{"formula": "Cu", "sg": "Fm-3m", "case": "Zr-O pair (Zr on Cu's site and interstitial O), 108-site supercell, 4.14 Å apart, sharing 1 host neighbour, O beside 6 Cu", "xc": "RPBE on rescaled r²SCAN geometries", "remark": "not checked against measurements", "pair binding energy (positive when binding is favorable) [eV]": 0.062}